With HISS, we obtain for VTi2S3Se3 (P3m1, #156) a largest spin moment on one atom of 1.840 μB. With LDA, we obtain for ZrIrCuZn intermetallic (I-4m2, #119) a density of states within about 0.2 eV of the Fermi level of 0.487 states/eV per atom and a mean Fermi velocity of 3.257 10⁵ m/s. Calculations on Pd4Au intermetallic (Immm, #71) (biaxially strained by +1% in the (010) plane) with PET-OMAD-S (machine-learned potential) yield a lowest optical phonon at the zone centre (negative if imaginary) of 68.68 cm⁻¹. Calculations on Y3SeP2 (Immm) with PBEsol yield an elastic Debye temperature of 406.2 K. Calculations on Zn2Ge2P3Bi (C2, #5) with PET-OMAD-S (machine-learned potential) yield a shear modulus (Hill average) of 33.37 GPa, a Young's modulus (Hill average) of 85.85 GPa, a Poisson's ratio (Hill average) of 0.286, a longitudinal speed of sound in a polycrystal of 4.518 km/s, a transverse speed of sound in a polycrystal of 2.472 km/s and an elastic Debye temperature of 293.0 K. With PET-OMAD-S (machine-learned potential), we obtain for CdZn2HgSe3Te (Cm) a transverse speed of sound in a polycrystal of 1.721 km/s and an elastic Debye temperature of 192.5 K. With SCAN, we obtain for CdY2Ag (Fm-3m) a density of states within about 0.2 eV of the Fermi level of 0.689 states/eV per atom and a mean Fermi velocity of 4.822 10⁵ m/s. With PBEsol, we obtain for CdAlBiTe (Cm) a volume of 33.0 Å³/atom. Calculations on zirconium vanadium indium carbide (Zr3VIn2C2) (P3m1, #156) with HSE06 yield a calculated band gap of 0.00 eV. With MS1, we obtain for CuTiF6 (Fm-3m) a formation energy of -2.71 eV/atom. With PET-OMat-S+D3(BJ) (machine-learned potential), we obtain for cadmium zinc oxide (CdZn3O4) (Amm2, #38) (remark: without LO-TO splitting) a highest zone-center phonon frequency of 563 cm-1. With LDA, we obtain for Ba3SeTe2 (P-3m1, #164) a calculated smallest direct gap of 1.865 eV.